DFT results

[r2SCAN, on the structure from HSEsol, of the electrons alone, at long wavelengths] ordered Mg0.5Hg0.5Te in #122: refractive index in r2SCAN = 2.750, birefringence in r2SCAN = 0.024
[r2SCAN, on the structure from HSE06, of the electrons alone, at long wavelengths] YAl3N4 in Cm: refractive index in r2SCAN = 2.237, birefringence in r2SCAN = 0.073
[r2SCAN, on the structure from HSEsol, of the electrons alone, at long wavelengths] ZnNdSbO in #129: refractive index in r2SCAN = 3.213, birefringence in r2SCAN = 0.470
[r2SCAN, on the structure from r2SCANh, of the electrons alone, at long wavelengths] TiPb3O5 in #4: refractive index in r2SCAN = 2.235, birefringence in r2SCAN = 0.089
[r2SCAN, on the structure from HSE06, of the electrons alone, at long wavelengths] tetragonal VLaO4 in #141: refractive index in r2SCAN = 1.970, birefringence in r2SCAN = 0.211
[r2SCAN, on the structure from r2SCAN, of the electrons alone, at long wavelengths] ScAgBa2O4 in #123: refractive index in r2SCAN = 2.116, birefringence in r2SCAN = 0.074
[r2SCAN, on the structure from r2SCANh, of the electrons alone, at long wavelengths] Cd2SnGeP4 in I-4: refractive index in r2SCAN = 3.263, birefringence in r2SCAN = 0.028
[r2SCAN, on the structure from r2SCANh, of the electrons alone, at long wavelengths] Sr3V2O8 in R-3m: refractive index in r2SCAN = 1.893, birefringence in r2SCAN = 0.013